DFT results

* rhombohedral Y8AsP3Te4 (space group R-3m): r2SCAN+rVV10 4d orbital population per Y atom (occupied states) 2.1, 4s orbital population per As atom (occupied states) 1.5, centre of gravity of the occupied As 4s states with respect to the Fermi energy -11.38 eV, 4p orbital population per As atom (occupied states) 3.9, centre of gravity of the occupied As 4p states with respect to the Fermi energy -3.25 eV, 3p orbital population per P atom (occupied states) 4.0
* trirutile lithium hexafluorogermanate: DFT-r2SCAN band gap pressure coefficient 54.5 meV/GPa, calculated volume deformation potential of the band gap aV -3.22 eV, calculated logarithmic volume derivative of the minimum direct bandgap -3.22 eV, inverse volume compressibility 59.0 GPa
* orthorhombic LuRbSiS4 (space group Pnma): r2SCAN+rVV10 formation energy relative to the convex hull 12 meV per atom, E_coh 4.83 eV/atom, mass density 4.02 g/cm3
* tetragonal RuMnY2Si2 (space group P-4m2): DFT-r2SCAN real relative permittivity (n² − k²) at 633 nm -1.9, imaginary part of the dielectric function at 633 nm 17
* rhombohedral MoMgF6 (space group R-3): r2SCAN+U shifted to the HSE06 gap zero-frequency electronic refractive index 1.55, electronic dielectric constant 2.39, index of refraction at 589 nm 1.57, long-wavelength birefringence 0.010, birefringence at 589 nm 0.020, direct absorption edge (α = 1 μm⁻¹) 2.37 eV
* tetragonal InPdRh2B (space group P4/mmm): DFT-r2SCAN electric field gradient (EFG) Vzz at rhodium nuclei 3.44 ×10²¹ V/m², EFG asymmetry (Rh) 0.88, electric field gradient (EFG) Vzz at palladium nuclei -3.30 ×10²¹ V/m², EFG asymmetry (Pd) 0.00, abs(CQ) for Pd 52.7 MHz, Pd NQR frequency ν_NQR (highest line) 15.8 MHz
* monoclinic Pd2TiZr (space group P21/m): DFT-r2SCAN zirconium 4d density of states at the Fermi energy per eV per zirconium atom 0.97, titanium 3d density of states at the Fermi energy per eV per titanium atom 1.18, palladium 4d density of states at the Fermi energy per eV per palladium atom 0.19
* Mg3ZnAl (space group C2/m): DFT-r2SCAN bulk resistivity times mean free path along the axis where the product is largest 14.5 ×10⁻¹⁶ Ω m²
* Pd2AsSe3 (space group C2/m): DFT-r2SCAN shortest Pd–Se bond length 2.48 Å, shortest Pd–As bond length 2.54 Å
* SrI2·2H2O (space group C2/c): r2SCAN shifted to the HSE06 gap refractive index at 589 nm nearly normal to the ab plane 1.93, refractive index n at 8° from [100] (λ = 589 nm) 1.96, refractive index nb at 589 nm 1.97
* orthorhombic C7H5Br2NO (space group P212121): r2SCAN+rVV10 shifted to the HSE06 gap direct absorption edge (α = 1 μm⁻¹) 4.96 eV, calculated energy difference ΔE (absorption onset minus band gap) 0.04 eV, direct absorption edge (α = 10 μm⁻¹) 5.04 eV, 589 nm absorption coefficient due to k-conserving transitions 0.00 per μm, η_max of an ideal 0.5 μm thick solar cell (direct transitions only) 0.0 %
* hexagonal barium gallate (space group P6322): DFT-r2SCAN abs(CQ) for Ga 10.0 MHz, Ga NQR frequency ν_NQR (highest line) 5.00 MHz